DFT results

- YAgO2 (R-3m), temperature: 300, grain: 20, mass of: Ag, mass: 63.5: Boltzmann equation in r²SCAN, with Ag's mass set to 63.5 off-diagonal share of the phonon thermal conductivity at room temperature from r2SCAN Boltzmann transport with one atomic species assigned a different mass 1 %, four-phonon contribution to the total scattering rate of heat-carrying phonons at room temperature with one element's mass modified (BTE, r2SCAN) 25 %, phonon mean free path at 50% cumulative lattice thermal conductivity at room temperature (BTE, r2SCAN, one element's mass changed) 87.6 nm, mean phonon thermal conductivity κph for 20 nm grains at room temperature from the Boltzmann transport equation with r2SCAN force constants and an altered mass for one atomic species 4.88 W/m-K
- NbBO4 (I41/amd), temperature: 300, grain: 20, mass of: Nb, mass: 50.9: Boltzmann equation in r²SCAN, with Nb's mass set to 50.9 off-diagonal share of the phonon thermal conductivity at room temperature from r2SCAN Boltzmann transport with one atomic species assigned a different mass 1 %, four-phonon contribution to the total scattering rate of heat-carrying phonons at room temperature with one element's mass modified (BTE, r2SCAN) 2 %, phonon mean free path at 50% cumulative lattice thermal conductivity at room temperature (BTE, r2SCAN, one element's mass changed) 75.3 nm, mean phonon thermal conductivity κph for 20 nm grains at room temperature from the Boltzmann transport equation with r2SCAN force constants and an altered mass for one atomic species 12.96 W/m-K